Computed values

At the LDA level, TaMoNiAl in F-43m (+1.5% uniaxial strain along [001]) shows a density of states within about 0.2 eV of the Fermi level of 0.528 states/eV per atom and a mean Fermi velocity of 2.316 10⁵ m/s.